DFT results

Zr3NiN [Cmcm]; r2SCAN; phonon cutoff energy: 61 meV
CaSn [Cmcm]; r2SCAN; phonon cutoff energy: 23 meV
Ca$_{3}$Pd$_{2}$ [R$\bar{3}$]; r2SCAN; phonon cutoff energy: 27 meV
fluorite-type PtGa2 [Fm-3m]; r2SCAN; phonon cutoff energy: 25 meV